First-principles data

[transition-state theory on optB88-vdW//r²SCAN+rVV10] bare Ru(0001), reaction C2H5S* → C2H4 + SH* at a full inhibitor layer of diethyl sulfide (bound by Et2S → C2H5S* + C2H5*; 2.5 per nm²), 1.57 nm² cell (remark: r2SCAN+rVV10 missed its lab check on layers' densities and losses; the loss may only thin the layer; the reference surface relaxed to a lower form; with estimated vibrations): common logarithm of the net per-site reaction rate in s⁻¹ at 150 °C, competition from other reactions ignored = -2.2, common logarithm of the net per-site reaction rate in s⁻¹ at 250 °C, competition from other reactions ignored = 0.7, common logarithm of the net per-site reaction rate in s⁻¹ at 350 °C, competition from other reactions ignored = 2.7, common logarithm of the net per-site reaction rate in s⁻¹ at 450 °C, competition from other reactions ignored = 4.2
[transition-state theory on optB88-vdW//r²SCAN+rVV10] W(110) (clean surface), reaction [C6H5FN]* + MoCl5 → Cl* + [C6H5FN]MoCl4* at a full inhibitor layer of FC6H4NH2 (bound by FC6H4NH2 → C6H5NF* + ½ H2; 2.7 per nm²), 1.48 nm² cell, gas at 10 Pa (remark: not checked against measurements; each molecule is taken to wait as the bound ion; from a constrained structure, not a true saddle; the adsorbed precursor is ionized, so this holds only at about one per cell; the product can fall back, so it assumes a further step that takes 1 s; with estimated vibrations): common logarithm of the net per-site reaction rate in s⁻¹ at 250 °C, competition from other reactions ignored = -0.2, common logarithm of the net per-site reaction rate in s⁻¹ at 400 °C, competition from other reactions ignored = -1.9, common logarithm of the net per-site reaction rate in s⁻¹ at 550 °C, competition from other reactions ignored = -4.2
[transition-state theory on optB88-vdW//r²SCAN+rVV10] α-cristobalite SiO2(101) surface with a single-silanol density of 4.9 nm⁻², reaction O-H* + MoCl5 → O-MoCl4* + HCl at a full inhibitor layer of (dimethylamino)trimethylsilane (bound by SiMe3(NMe2) + H* → SiC3H9* + C2H7N; 2.5 per nm²), less one molecule per cell,, 1.63 nm² cell, gas at 10 Pa (remark: not checked against measurements; an unconfirmed saddle; with estimated vibrations): common logarithm of the net per-site reaction rate in s⁻¹ at 250 °C, competition from other reactions ignored = 1.8, common logarithm of the net per-site reaction rate in s⁻¹ at 400 °C, competition from other reactions ignored = 0.9, common logarithm of the net per-site reaction rate in s⁻¹ at 550 °C, competition from other reactions ignored = 0.4
[transition-state theory on rev-vdW-DF2//r²SCAN+rVV10] amorphous Si3N4 with surface densities of 4.3 NH2 and 4.3 NH per nm², reaction Ru(tmm)(CO)3 → Ru(tmm)(CO)2* + CO (Ru(tmm)(CO)3 = tricarbonyl(trimethylenemethane)ruthenium) at a full inhibitor layer of pinacolborane (bound by HBpin + H* → BC6H12O2* + H2; 1.7 per nm²), less one molecule per cell,, 1.16 nm² cell, gas at 10 Pa (remark: not checked against measurements; an unconfirmed saddle; its edge-sharing tetrahedra may be unusually reactive; one patch of a glass that a learned potential made; the slab has a lower form; with estimated vibrations): common logarithm of the net per-site reaction rate in s⁻¹ at 150 °C, competition from other reactions ignored = -12.3, common logarithm of the net per-site reaction rate in s⁻¹ at 250 °C, competition from other reactions ignored = -10.0, common logarithm of the net per-site reaction rate in s⁻¹ at 350 °C, competition from other reactions ignored = -8.4
[transition-state theory on ωB97M-V//r²SCAN+rVV10] amorphous HfO2 surface with an OH density of 6.7 nm⁻², reaction [C7H5O2]* + HfCl4 → Cl* + [C7H5O2]HfCl3* at a full inhibitor layer of benzoic acid (bound by PhCOOH + OH* → C7H5O2* + H2O; 5.0 per nm²), less one molecule per cell,, 1.19 nm² cell, gas at 10 Pa (remark: not checked against measurements; an unconfirmed saddle; in the adsorbed product the ligand only bridges to the surface; one patch of a glass that a learned potential made; other bonds change too; the product can fall back, so it assumes a further step that takes 1 s; with estimated vibrations): common logarithm of the net per-site reaction rate in s⁻¹ at 150 °C, competition from other reactions ignored = -7.5, common logarithm of the net per-site reaction rate in s⁻¹ at 250 °C, competition from other reactions ignored = -8.7, common logarithm of the net per-site reaction rate in s⁻¹ at 350 °C, competition from other reactions ignored = -9.4
[transition-state theory on rev-vdW-DF2//r²SCAN+rVV10] disordered RuO2 layer on Ru(0001), with 3.8 OH per nm² (a model of ruthenium's native oxide), reaction [C5H5N]* + Ru(tmm)(CO)3 → [C5H5N]Ru(tmm)(CO)2* + CO (Ru(tmm)(CO)3 = tricarbonyl(trimethylenemethane)ruthenium) at a full inhibitor layer of pyridine (bound by pyridine → pyridine*; 1.9 per nm²), 1.57 nm² cell, gas at 10 Pa (remark: not checked against measurements; an upper limit; from a constrained structure, not a true saddle; its electronic state is in doubt; one patch of a glass that a learned potential made; other bonds change too; the final products' energy is unknown; the reference layer relaxed to a lower form; the true top may be higher; with estimated vibrations): common logarithm of the net per-site reaction rate in s⁻¹ at 150 °C, competition from other reactions ignored = -24.3, common logarithm of the net per-site reaction rate in s⁻¹ at 250 °C, competition from other reactions ignored = -19.9, common logarithm of the net per-site reaction rate in s⁻¹ at 350 °C, competition from other reactions ignored = -16.9
[transition-state theory on HSE06-D3(BJ)//r²SCAN+rVV10] H-terminated Si0.5Ge0.5(100)-(2×1) (one H per dimer atom), reaction GeCl4 → GeCl3* + Cl* (opening one of the surface's Si-Ge bonds), 1.22 nm² cell, gas at 10 Pa (remark: r2SCAN+rVV10 missed its lab check on sticking probabilities; a lower path may exist; an upper limit; one random arrangement of the alloy; other bonds change too; the product can fall back, so it assumes a further step that takes 1 s; the product may have a lower form; with estimated vibrations): common logarithm of the net per-site reaction rate in s⁻¹ at 150 °C, competition from other reactions ignored = -14.4, common logarithm of the net per-site reaction rate in s⁻¹ at 250 °C, competition from other reactions ignored = -14.0, common logarithm of the net per-site reaction rate in s⁻¹ at 350 °C, competition from other reactions ignored = -13.7, common logarithm of the net per-site reaction rate in s⁻¹ at 450 °C, competition from other reactions ignored = -13.6
[transition-state theory on r²SCAN+rVV10] wurtzite CoO(0001) with 5.7 bridging OH per nm² (a model of cobalt's native oxide), reaction O-H* + MoO2Cl2 → O-MoO2Cl* + HCl at a full inhibitor layer of butylphosphonic acid (bound by BuPO3H2 → PC4H10O3* + H*; 2.8 per nm²), less one molecule per cell,, 1.40 nm² cell, gas at 10 Pa (remark: not checked against measurements; with estimated vibrations): common logarithm of the net per-site reaction rate in s⁻¹ at 250 °C, competition from other reactions ignored = 4.2, common logarithm of the net per-site reaction rate in s⁻¹ at 400 °C, competition from other reactions ignored = 4.2, common logarithm of the net per-site reaction rate in s⁻¹ at 550 °C, competition from other reactions ignored = 4.1